DFT results

Si5 Y2 (P2₁/m); r2SCAN meta-GGA; magnetization M 0.00 μB/atom
Fe2 I3 Te1 (Cm); r2SCAN+U+rVV10 (remark: the magnetic order is undecided); magnetization M 0.00 μB/atom